Q: What does LDA give for orthorhombic zinc silicon nitride (010) [Pna2_1, no. 33] (6.2 Å slab) (remark: doubtful: it includes the strain energy of another functional's geometry)?
A: The surface energy is 2.5 J/m^2.

Q: What does RPBE+D3 give for the (11-20) surface of In2GaSb3 [P3m1] (4.5 Å film) (remark: doubtful: it includes the strain energy of another functional's geometry)?
A: The surface energy is 0.4 J/m^2.

Task: estimate the PET-OMAD-S+D3(BJ) (machine-learned potential) result for ordered AlP0.5As0.5 (11-20) [R3m, no. 160] (4.0 Å slab).
Answer: surface energy 1.0 J/m^2

Task: estimate the PET-OMAD-S (machine-learned potential) result for RuSeTe (100) [Pmn2_1, no. 31] (5.9 Å slab).
Answer: surface energy 1.2 J/m^2

Q: What does PBE give for MoGeSi (100) [Pmn2_1, no. 31] (3.4 Å slab)?
A: The surface energy is 1.8 J/m^2.

Task: estimate the CHGNet 0.3.0 (machine-learned potential) result for MoPH (11-20) [P-6m2, no. 187] (4.5 Å slab).
Answer: surface energy 1.1 J/m^2

Q: What does PBEsol give for ScVGe4 (110) [F222, no. 22] (8.7 Å slab)?
A: The surface energy is 1.4 J/m^2.

Task: estimate the PBEsol result for ordered InP0.2As0.8 (11-20) [R3m, no. 160] (6.4 Å slab).
Answer: surface energy 0.6 J/m^2

Q: What does r2SCAN give for Ga2CO (11-20) [R3m, no. 160] (9.9 Å slab) (remark: doubtful: the cells may differ in a second way, such as a distortion that only some of them made, so their differences needn't come from the stated change)?
A: The surface energy is 1.2 J/m^2.

In the lab, InAs (F-43m) shows a surface energy of 0.43 J/m² (single crystal, (110) face, indentation).
Q: What does WC give for the (001) surface of InAs [Pa-3] (11.1 Å film) (remark: doubtful: it includes the strain energy of another functional's geometry)?
A: The surface energy is 0.5 J/m^2.

Task: estimate the LDA result for NiTeSe (11-20) [P3m1, no. 156] (3.7 Å slab).
Answer: surface energy 0.7 J/m^2

Q: What does RPBE give for TaW (010) [Cmmm, no. 65] (9.2 Å slab) (remark: doubtful: it includes the strain energy of another functional's geometry)?
A: The surface energy is 2.5 J/m^2.

Task: estimate the PBEsol result for gold sesquioxide (010) [Fdd2, no. 43] (12.8 Å slab).
Answer: surface energy 1.3 J/m^2

Q: What does PBEsol give for TaSiC2 (11-20) [P3m1, no. 156] (8.0 Å slab)?
A: The surface energy is 2.1 J/m^2.

Task: estimate the MS2 result for zinc-blende gallium mononitride (110) (7.9 Å slab) (remark: doubtful: it includes the strain energy of another functional's geometry).
Answer: surface energy 2.1 J/m^2

Task: estimate the SevenNet-0 (machine-learned potential) result for CoRuAl2 (110) [P4/mmm, no. 123] (10.3 Å slab).
Answer: surface energy 2.4 J/m^2

Task: estimate the LDA result for TaW2 (001) [Fmmm, no. 69] (13.5 Å slab) (remark: doubtful: it includes the strain energy of another functional's geometry).
Answer: surface energy 3.6 J/m^2

Task: estimate the PW91 result for chalcopyrite cadmium germanium diarsenide (110) (4.3 Å slab) (remark: doubtful: it includes the strain energy of another functional's geometry).
Answer: surface energy 0.5 J/m^2

Q: What does PBEsol give for Cd5S3SeTe (11-20) [R3m, no. 160] (4.2 Å slab)?
A: The surface energy is 0.3 J/m^2.

Q: What does PBEsol give for Cu2Al3 (010) [C2/m, no. 12] (17.5 Å slab)?
A: The surface energy is 1.3 J/m^2.

In the lab, the (110) surface of GaP (F-43m) shows a surface energy of 1.9 J/m² (zinc-blende, (110) face).
Q: What does MS2 give for gallium monophosphide (110) (5.8 Å slab) (remark: doubtful: it includes the strain energy of another functional's geometry)?
A: The surface energy is 0.9 J/m^2.

Task: estimate the LAK result for RuNiSi2 (010) [Pmn2_1, no. 31] (16.4 Å slab) (remark: doubtful: it includes the strain energy of another functional's geometry).
Answer: surface energy 2.6 J/m^2

Q: What does WC give for the (111) surface of antifluorite Mg2Ge [Fm-3m] (7.3 Å film) (remark: doubtful: it includes the strain energy of another functional's geometry)?
A: The surface energy is 0.6 J/m^2.

Q: What does PET-OMat-S (machine-learned potential) give for ordered Sc0.8In0.2N (001) [I4/m, no. 87] (4.5 Å slab)?
A: The surface energy is 1.0 J/m^2.

Task: estimate the PBEsol result for the (100) surface of MnP-type NiSi [Pnma] (7.6 Å film).
Answer: surface energy 2.4 J/m^2

Q: What does PBEsol give for V3B4 (100) [Immm, no. 71] (5.9 Å slab)?
A: The surface energy is 4.2 J/m^2.

Experiment gives TiO2 (rutile, P42/mnm) a mean surface energy of 2.2 J/m² (surface enthalpy).
Q: What does PBEsol give for titanium(IV) oxide-B (001) (6.3 Å slab)?
A: The surface energy is 0.5 J/m^2.

Task: estimate the PBEsol result for Ir2ZnSi2 (0001) [P-3m1, no. 164] (16.5 Å slab) (remark: doubtful: it includes the strain energy of another functional's geometry).
Answer: surface energy 1.5 J/m^2

Task: estimate the PBE result for tetragonal tungsten silicide (001) [I4/mmm, no. 139] (15.7 Å slab).
Answer: surface energy 2.5 J/m^2

Task: estimate the PBEsol result for the (001) surface of KNaTe [Pnma] (13.9 Å film).
Answer: surface energy 0.3 J/m^2

Task: estimate the PET-OMat-S (machine-learned potential) result for TiSiC2 (11-20) [P6_3mc, no. 186] (7.9 Å slab).
Answer: surface energy 1.6 J/m^2

Q: What does PBE+D4 give for KO3Br (11-20) [R3m, no. 160] (8.9 Å slab)?
A: The surface energy is 0.2 J/m^2.